amorphous 4:1:1 indium-gallium-zinc oxide, O atom (neighbours Zn at 1.99 Å (which has 4 O), In at 2.14 Å (5 O), In at 2.23 Å (6 O), In at 2.34 Å (6 O)), defect-free, quenched sample 6
functional: LAK ΔSCF on r²SCAN geometries
remark: not checked against measurements; a learned potential made the glass
core-electron binding energy shift ΔCEBE of O 1s from the O mean in the defect-free film: 0.04 eV

nitridated SiO2 on Si0.75Ge0.25(110) strained to Si, O atom (bonded to 2 Si at 1.61 to 1.64 Å with an angle of 159°; 3.1 Å from the defect's centre; 0.7 Å into the amorphous SiO2 from the interface) at a Si dangling bond (backed by two Si and one Ge) (charge 0; spin moment 1 μB; 0.7 Å into the Si0.75Ge0.25 from the interface) in a stack
functional: HSE06 ΔSCF
remark: atoms' shifts narrowly missed their lab check; one small model of the interface; the mean of any spin-split line
O 1s chemical shift from the average binding energy in the bulk-like region of the amorphous SiO2 in the absence of the defect: -0.91 eV

am-InGaZnO4, O atom (neighbours Ga at 1.84 Å (which has 4 O), Zn at 2.02 Å (4 O), In at 2.11 Å (5 O); 3.22 Å from the defect) at an O vacancy (charge +2; the missing O was bonded to 4 Zn; nearest metals Zn at 2.3 Å, Zn at 2.4 Å, Zn at 2.4 Å, Zn at 3.3 Å and Zn at 3.4 Å)
functional: HSE06 ΔSCF on r²SCAN geometries
remark: not checked against measurements; a learned potential made the glass; without the cell's charged background, about 0.2 eV higher per unit of positive charge
core-electron binding energy shift ΔCEBE of O 1s from the O mean in the defect-free film: -0.09 eV

bixbyite In2O3 (space group Ia-3), C on O's site next to Mo on In's site, charge +3, on the In site with 6 O at 2.18 Å, atom: O with 1 C at 1.34 Å and 2 In at 2.19 to 2.45 Å, 1.3 Å from the defect
functional: HSE06 ΔSCF on r²SCAN geometries
remark: such values missed their lab check; less sure, as charge may have moved towards the hole
O 1s core-level binding energy shift from the defect-free crystal: 3.48 eV

SiO2 on GaN(1-100), O atom (bonded to 2 Si at 1.66 to 1.85 Å and 1 Ga at 1.93 Å; 4.0 Å from the defect's centre; 0.5 Å into the amorphous SiO2 from the interface) at an O vacancy (charge +2; 1.4 Å into the amorphous SiO2 from the interface) in a stack
functional: HSE06 ΔSCF
remark: atoms' shifts narrowly missed their lab check; one small model of the interface; not converged with the cell's size
O 1s BE shift vs. the same atom without the defect: 2.89 eV

bare Cu(111), O atom (bonded to C and Ti, and to Cu of the surface; one of 3 alike) of intact adsorbed Ti(OiPr)4, coverage 0.67 per nm²
functional: r²SCAN ΔSCF on r²SCAN+rVV10 geometries
remark: not checked against measurements
core-level O 1s binding-energy shift (relative to O bonded to C and Ti in gaseous Ti(OiPr)4, after adding the adsorbate-free surface's work function): 0.19 eV
initial-state part of the O 1s shift (relative to O bonded to C and Ti in gaseous Ti(OiPr)4, after adding the adsorbate-free surface's work function): 2.28 eV
final-state (screening) part of the O 1s shift (relative to O bonded to C and Ti in gaseous Ti(OiPr)4, after adding the adsorbate-free surface's work function): -2.09 eV

HfO2 (amorphous) on WS2 (monolayer), O atom (bonded to 3 Hf at 2.02 to 2.13 Å; 1.8 Å from the defect's centre; 3.3 Å into the amorphous HfO2 from the interface) at an O vacancy (charge +2; 4.2 Å into the amorphous HfO2 from the interface) in a stack
functional: PBEsol ΔSCF on HSE06+D3(BJ) geometries
remark: atoms' shifts narrowly missed their lab check; one small model of the interface
O 1s chemical shift from the average binding energy in the bulk-like region of the amorphous HfO2 in the absence of the defect: 0.85 eV
initial-state O 1s CLS vs. the mean line of the defect-free a-HfO2 interior: 0.86 eV
core-hole screening part of the oxygen 1s XPS peak shift from the mean position inside the defect-free amorphous HfO2 layer: -0.01 eV

α-cristobalite SiO2(101) surface with 2.4 OSi(CH3)3 and 2.4 OH groups per nm², O atom (in COS; bonded to C, and to Si of the surface; accepting an H bond from O) of reacted COS (turned into C2H3OS (with CH3 from the slab, on Si)), coverage 0.61 per nm²
functional: HSE06 ΔSCF on r²SCAN+rVV10 geometries
remark: not checked against measurements; one of several forms of this termination; other products may be lower
O 1s XPS chemical shift referenced to the O atom bonded to C in the free COS molecule: -2.58 eV

Al2O3 on SiO2 (both amorphous), O atom (bonded to 1 Si at 1.66 Å and 2 Al at 1.79 to 1.93 Å; 3.3 Å from the defect's centre; 0.2 Å into the amorphous Al2O3 from the interface) at an O vacancy with added 2 H (charge 0; 0.8 Å into the amorphous Al2O3 from the interface) in a stack
functional: HSE06 ΔSCF
remark: atoms' shifts narrowly missed their lab check; one small model of the interface
O 1s chemical shift from the average binding energy in the bulk-like region of the amorphous Al2O3 in the absence of the defect: 0.24 eV

alpha-quartz GeO2 (space group No. 152), pair made of fluorine substituting for oxygen and an oxygen vacancy, charge -1, atom: O with 2 Ge at 1.73 to 1.82 Å, 2.8 Å from the defect
functional: r²SCAN ΔSCF
remark: such values missed their lab check
O 1s core-level binding energy shift from the defect-free crystal: -1.28 eV
initial-state component of the oxygen 1s XPS chemical shift, referenced to the defect-free host: -1.10 eV
final-state term of the O 1s CLS (referenced to the defect-free bulk): -0.18 eV

amorphous 2:1:3 indium-gallium-zinc oxide, O atom (neighbours Ga at 1.84 Å (which has 4 O), Zn at 2.00 Å (4 O), In at 2.14 Å (6 O), In at 2.36 Å (6 O)), defect-free, quenched sample 5
functional: r²SCAN ΔSCF
remark: not checked against measurements; a learned potential made the glass
core-electron binding energy shift ΔCEBE of O 1s from the O mean in the defect-free film: 0.31 eV

orthorhombic Hf0.5Zr0.5O2 between W(001) electrodes with 6.0 more O per nm², O atom (bonded to 2 W at 2.02 to 2.12 Å, 1 Zr at 2.17 Å and 1 La at 2.49 Å; bonded to the added La; 1.4 Å outside the electrode's outer plane that the polarization points towards) at La on Zr's site (2.7 Å into the orthorhombic Hf0.5Zr0.5O2 from the electrode's outer plane that the polarization points towards) in a stack
functional: LAK ΔSCF on r²SCAN geometries
remark: atoms' shifts narrowly missed their lab check; one small model of the interface; the stack has a lower, rebuilt form; includes a wider rearrangement of the stack
O 1s BE shift vs. the same atom without the defect: -0.43 eV